crystal; system; method; remark; isotropic ¹⁷O hyperfine coupling a [MHz]; axial ¹⁷O hyperfine coupling b (A∥ = a + 2b) [MHz]
monoclinic hafnia; tungsten-for-hafnium substitution next to a lutetium-for-hafnium substitution, charge 0, spin 1/2, about C1 symmetry, nucleus: O with 1 W at 1.93 Å and 2 Hf at 2.15 to 2.17 Å, 1.93 Å from the atom with the most spin; r2SCAN on HSE06 geometries; in a test radical the isotropic part was over 25% off the all-electron value; -0.05; -5.42